DFT-r2SCAN run on clean Si(100)-p(2×2) buckled-dimer surface after addition of 3.4 Br atoms per nm², recoil ejection of Br from the surface, momentum imparted along the outward normal to the topmost atom, Br, held to the surface by 1 Br-Si bond, 1.18 nm² surface cell at 0 K (remark: Bader's method divides the host's own bonds unreliably) finished: mean Bader charge on the bonded Si neighbors before the kick = 0.56 e
DFT-r2SCAN run on hydrogen-terminated Si0.5Ge0.5 (100)-(2×1) with singly capped dimer atoms, modified by adding 3.3 × 10¹⁴ cm⁻² of HCl, recoil ejection of Cl from the surface, momentum imparted along the outward normal to the topmost atom, Cl, held to the surface by 1 Cl-Si bond, 1.22 nm² surface cell at 0 K (remark: Bader's method divides the host's own bonds unreliably) finished: mean Bader charge on the bonded Si neighbors before the kick = 2.15 e